perovskite phase of SrTiO3, epitaxial (111) film, -1% in-plane biaxial strain, P1 symmetry / DFT-PBEsol (remark: not checked against measurements; its symmetry isn't settled) / frequency of the lowest optical mode at Γ in the 20-atom cell without LO-TO splitting 26 cm^-1 / frequency of the highest zone-center optical mode (20 atoms per cell, no LO/TO splitting) 832 cm^-1
rutile TiO2 with 1 Ca for Ti and 2 Ta for Ti in 16 formula units, lowest arrangement found, stress-free, space group P1 / DFT-PBEsol (remark: not checked against measurements; the rutile cell can't hold a distortion that may lower it) / frequency of the lowest optical mode at Γ in the 48-atom cell without LO-TO splitting 55 cm^-1 / frequency of the highest zone-center optical mode (48 atoms per cell, no LO/TO splitting) 839 cm^-1
(Mg + Ta)-doped rutile TiO2 (12-f.u. cell, Ti sites substituted with 2 Mg and 4 Ta), lowest arrangement found, stress-free, space group Cmmm / DFT-PBEsol (remark: not checked against measurements) / frequency of the lowest optical mode at Γ in the 36-atom cell without LO-TO splitting 20 cm^-1 / frequency of the highest zone-center optical mode (36 atoms per cell, no LO/TO splitting) 857 cm^-1